* thermal ALD of Mo on Mo(321) from MoCl4, then NH3, doses: 10 Pa for 2 s then 100 Pa for 10 s, with 5 s purges: a mean-field microkinetic model on rev-vdW-DF2 (worse than guessing on published processes) (remark: this model missed its lab check; every site acts as a step edge in the model; saturation is unsure, as dense layers rebuild the surface; no growth of Mo, with solid MoN favoured; that may be false, as this functional puts deposition too far uphill) net Mo deposition per ALD cycle at 100 °C 0.00 atoms/nm², net Mo deposition per ALD cycle at 200 °C 0.00 atoms/nm²